DFT results

Within r2SCAN+rVV10 with HSE06 band edges, a bilayer with LaOI on top of WS₂ (remark: this method failed a lab check: barrier for holes) is found to have a valence-band edge of WS₂ above that of LaOI of 1.14 eV.
Within r2SCAN+rVV10, cubic MgAl₂O₄(110) grown on cubic CoAl₂O₄(110) is found to have a work per unit area to separate the interface into two free surfaces of 4.80 J m⁻², a minimum distance across the interface d_min of 1.91 Å and an interface dipole barrier of -1.02 eV.